Computed values

With r2SCAN+rVV10, we obtain for NH4AmHP3O10 [P-1, #2] a cell volume per atom of 10.7 A^3/atom.

Calculations on MoIrPt2 [Pmm2, #25] with r²SCAN yield a cell volume per atom of 15.0 A^3/atom.